Calculated properties

## (110)-oriented silicon with hydrogen surface termination outside the reaction site, band of the bend of SiH bonded to three Si (4 modes per cell) at the reacting site before the step SiH3* → SiH* + H2(g) (at two bonded surface atoms (Ge-SiH3 and Ge-H)), 1.3 nm² cell
PBEsol results
remark: not checked against measurements; rough, from few k-points
infrared band strength per cell, summed over the two in-plane axes: 1000 km/mol